According to ωB97X-D3(BJ), the product complex (PC) of the gas-phase protolysis reaction Mo(N(CH₃)₂)4 + N₂H₄ → Mo(N(CH₃)₂)3(NH₂NH) + HN(CH₃)₂ (singlet state) has a Mo-N distance (bond that the reaction breaks) of 2.44 Å, a Mo-N Mayer bond order (bond that the reaction breaks) of 0.26, a H-N distance (bond that the reaction breaks) of 2.37 Å, a H-N Mayer bond order (bond that the reaction breaks) of 0.00, a Mo-N distance (bond that the reaction forms) of 1.96 Å and a Mo-N Mayer bond order (bond that the reaction forms) of 1.04.